Within r2SCAN+rVV10, Gd4Cu2O in I4/mmm is found to have a r2SCAN+rVV10 work of adhesion W$_{ad}$ with Mg(0001) of 1.61 J m⁻², an excess energy per unit area of the interface with magnesium (0001) at the r²SCAN+rVV10 level of 0.31 J m⁻² and a r2SCAN+rVV10 wetting ratio with Mg(0001) of 1.14.